Simulation summary

| Formula | Symmetry | Case | Theory | Remark | Result |
|---|---|---|---|---|---|
| TaWS4 | Pmmn | nanosheet, 3 monolayers | HSE06+D3(BJ) | - | density of states within about 0.2 eV of the Fermi energy 0.268 states/eV per atom |
| Ca2Mg3Zn(10-10) surface | P63/mmc | t_film = 10.6 Å | DFT (PBEsol) | - | density of states within about 0.2 eV of the Fermi energy 0.788 states/eV per atom |
| BaFeRhAs2 | I-4m2 | (100) surface, 4.0 Å film | HSE12 | doubtful | density of states within about 0.2 eV of the Fermi energy 0.112 states/eV per atom; spin polarisation in the vicinity of the Fermi level 9.86 % |
| FeAlGe | P4/nmm | (001) surface, 10.9 Å film | HSE06 hybrid DFT | - | density of states within about 0.2 eV of the Fermi energy 0.389 states/eV per atom |
| Ni6Zn2Ge | P-62m | - | DFT (PBEsol) | - | density of states within about 0.2 eV of the Fermi energy 0.748 states/eV per atom; Voigt–Reuss–Hill shear modulus 67.13 GPa; isotropic Young's modulus in the Voigt–Reuss–Hill (VRH) scheme 180.2 GPa; C11 302.1 GPa; C12 168.1 GPa; C13 124.3 GPa |
| TiMo6 | Fmmm | (010) surface, 11.1 Å film | r2SCAN meta-GGA | - | density of states within about 0.2 eV of the Fermi energy 0.808 states/eV per atom |
| Y2RuNi | Fm-3m | - | HSE06 hybrid DFT | - | density of states within about 0.2 eV of the Fermi energy 0.440 states/eV per atom; mean Fermi velocity ⟨v_F⟩ 5.124 10⁵ m/s |
| IrNiSi(110) surface | F-43m | t_film = 7.7 Å | v2-sregTM | - | density of states within about 0.2 eV of the Fermi energy 0.615 states/eV per atom |
| WMoGe2(11-20) surface | P-6m2 | t_film = 11.1 Å | DFT-LDA | - | density of states within about 0.2 eV of the Fermi energy 0.458 states/eV per atom |
| CaIn2Ir4Ge4 | - | (001)-oriented film, film thickness ~13 Å, plane indexed on the ordered lattice, Si replacing the outermost Ge atoms | r2SCAN meta-GGA | - | density of states within about 0.2 eV of the Fermi energy 0.400 states/eV per atom |
| TaPd3 | - | (10-10)-oriented film, film thickness ca. 14 Å, Miller–Bravais indices {10-10} in the hexagonal parent, Ni substitution at the outermost Pd positions | r2SCAN meta-GGA | - | density of states within about 0.2 eV of the Fermi energy 0.525 states/eV per atom |
| CaZnIn | P-62m | - | r2SCAN+rVV10 | - | density of states within about 0.2 eV of the Fermi energy 0.523 states/eV per atom |
| BaCd | - | (110) film, about 9 Å thick | DFT-LDA | - | density of states within about 0.2 eV of the Fermi energy 0.946 states/eV per atom |
| Y2IrSi2 | P4/mbm | - | r2SCAN meta-GGA | - | density of states within about 0.2 eV of the Fermi energy 0.469 states/eV per atom |
| Cu2GeSeTe2 | Imm2 | (010) surface, 12.3 Å film | DFT (PBEsol) | doubtful | density of states within about 0.2 eV of the Fermi energy 0.298 states/eV per atom |
| Fe2Ge | - | (110)-oriented film, ~11 Å thick, outermost Fe replaced by Mn | DFT (PBEsol) | - | density of states within about 0.2 eV of the Fermi energy 0.920 states/eV per atom; spin polarisation in the vicinity of the Fermi level -0.59 %; largest atomic spin magnetic moment 2.227 Bohr magnetons |
| La2CoSi | R3m | (11-20) surface, 6.1 Å film | DFT-LDA | - | density of states within about 0.2 eV of the Fermi energy 1.138 states/eV per atom |
| LaRuSn | C2/m | - | BEEF-vdW | - | density of states within about 0.2 eV of the Fermi energy 0.456 states/eV per atom |
| AgAl5(10-10) surface | P-3m1 | t_film = 12.4 Å | r2SCAN meta-GGA | - | density of states within about 0.2 eV of the Fermi energy 0.356 states/eV per atom |
| ScAg8 | I4/mmm | (100) surface, 8.6 Å film | DFT (PBEsol) | doubtful | density of states within about 0.2 eV of the Fermi energy 0.495 states/eV per atom |
| Y3Au2Zn(110) surface | P4/mmm | t_film = 7.5 Å | HSEsol | doubtful | density of states within about 0.2 eV of the Fermi energy 0.772 states/eV per atom |
| Pd5Zn(10-10) surface | P-62m | t_film = 8.2 Å | DFT-LDA | - | density of states within about 0.2 eV of the Fermi energy 1.668 states/eV per atom |
| NbAu2 | P6/mmm | (11-20) surface, 6.9 Å film | rev-vdW-DF2 | - | density of states within about 0.2 eV of the Fermi energy 1.026 states/eV per atom |
| Pt2NiAg | P4/mmm | - | DFT (PBEsol) | - | density of states within about 0.2 eV of the Fermi energy 1.018 states/eV per atom; mean Fermi velocity ⟨v_F⟩ 3.359 10⁵ m/s; spin polarisation in the vicinity of the Fermi level -45.69 %; Voigt–Reuss–Hill shear modulus 70.13 GPa; isotropic Young's modulus in the Voigt–Reuss–Hill (VRH) scheme 189.7 GPa; C11 350.6 GPa |
| Ti3Rh4Au(10-10) surface | R-3m | t_film = 6.3 Å | v2-sregTM | - | density of states within about 0.2 eV of the Fermi energy 0.803 states/eV per atom |
| CaYSeS(11-20) surface | R3m | t_film = 7.9 Å | DFT-LDA | - | density of states within about 0.2 eV of the Fermi energy 0.594 states/eV per atom |
| BaRhPdSb2 | - | (100)-oriented film, film thickness ~9 Å, plane indexed on the ordered lattice, Ir replacing the outermost Rh atoms | HSE06 hybrid DFT | - | density of states within about 0.2 eV of the Fermi energy 0.545 states/eV per atom |
| HfTi2Si2(100) surface | P4/mbm | t_film = 6.9 Å | HSE12s | - | density of states within about 0.2 eV of the Fermi energy 0.910 states/eV per atom |
| BaAg2(11-20) surface | P6/mmm | t_film = 12.0 Å | mBEEF | - | density of states within about 0.2 eV of the Fermi energy 0.360 states/eV per atom |
| Ca2LaY(110) surface | P4mm | t_film = 7.9 Å | HSE06 hybrid DFT | - | density of states within about 0.2 eV of the Fermi energy 0.927 states/eV per atom |
| BaRhIrSn2(100) surface | I-4m2 | t_film = 4.4 Å | r2SCAN+SOC | - | density of states within about 0.2 eV of the Fermi energy 0.707 states/eV per atom |
| BaAu6Ge(11-20) surface | R-3m | t_film = 10.2 Å | TM | - | density of states within about 0.2 eV of the Fermi energy 0.289 states/eV per atom |